1. 4H-SiC [P63mc], P on Si's site next to interstitial O, 4H polytype, charge +1, on the Si site with 4 C at 1.88 to 1.89 Å and the C site with 4 Si at 1.88 to 1.90 Å, atom: P with 4 C at 1.78 to 1.82 Å, part of the defect: r2SCAN ΔSCF (remark: such values missed their lab check, which had only other elements) P 2p core-level binding energy shift relative to substitutional P on the Si site in charge state +1 -0.19 eV, initial-state term of ΔEB(P 2p) (reference: P on the Si site, defect charge +1) -0.21 eV, P 2p XPS shift due to final-state effects (referenced to phosphorus substituting for silicon in the +1 charge state) 0.02 eV
2. hydrogenated amorphous silicon carbonitride (a-SiCN:H, 39 at.% H, Si36N22C28H54 cell), reaction Si-H + HF → Si-F + H2 of one molecule with one Si-H bond, for one typical Si–H bond of length 1.47 Å, with Si bound to 1 H and 3 N and the departing H bound to 1 Si: PBE0-D3(BJ) on r2SCAN+rVV10 geometries (remark: not checked against measurements; the glass is a bond-switching model) energy of the pre-reaction complex relative to the gas-phase molecule and the bare glass -0.38 eV
3. reduced-density amorphous InGaZnO4 (ρ = 5.53 g cm⁻³), O atom (of a hydroxyl; neighbours Ga at 1.84 Å (which has 5 O), Zn at 1.95 Å (4 O); H at 0.962 Å; 0.96 Å from the defect) at interstitial H (charge -1; as a hydroxyl; nearest metals Ga at 2.4 Å, Zn at 2.5 Å, Ga at 2.7 Å, In at 2.9 Å and Zn at 3.0 Å): LAK on r2SCAN geometries (remark: such values missed their lab check; a learned potential made the glass; metals trap two of the electrons, and in HSE06 such forms are almost never as stable as charge +1; includes a lasting rearrangement of the glass; the sign means little, as η is near 1) ¹⁷O quadrupole coupling C_Q (eQV_zz/h) -7.09 MHz, electric-field-gradient (EFG) asymmetry η 0.75
4. CHCHCCH adsorbed on Mo(110): rev-vdW-DF2 (remark: this method missed its lab check) formation energy relative to CH4(g) and H2(g) 2.37 eV
5. dried amorphous SiO2 surface with strained, exposed Si and a free OH density of 1.4 nm⁻², O atom (in C3H5O2; bonded to C, and to Si of the surface) of reacted EtCOOH (split into C3H5O2 (on Si) and H (on O)), adsorbate coverage of 0.69 per nm²: HSE06 ΔSCF on r2SCAN+rVV10 geometries (remark: not checked against measurements; one small patch, and a learned potential made the glass; the surface is metastable, as it has a lower form; other products may be lower) core-level O 1s binding-energy shift (relative to O bonded to C in gaseous EtCOOH) 1.03 eV
6. Bi on S's site in free-standing monolayer 1T-HfS2: r2SCAN+rVV10 (remark: such values missed their lab check) acceptor ionization energy (0/−) 1.39 eV, Ec − ε(0/−) 0.23 eV, position of the 0/-1 defect transition level relative to E_vac -5.32 eV
7. β-Si3N4 [P63/m], O on N's site next to P on Si's site, charge +1, spin 1/2, on the N site with 3 Si at a mean 1.73 Å, about Cs symmetry, nucleus: Si with 4 N at 1.71 to 1.79 Å, 2.76 Å from the atom with the most spin, mean of 2 alike: DD-PBE0 on HSE06 geometries (remark: this charge is never the stable one) net spin within the atom's Voronoi cell 0.002 electrons
8. reaction Zn(C2H5)(dmap)* → Zn(C2H5)* + dmap* on Cu(111), dmap: 1-dimethylamino-2-propoxide: r2SCAN+rVV10//rev-vdW-DF2 (remark: this method puts whole depositions too far uphill) reaction energy E_rxn, non-interacting separate adsorbates -0.34 eV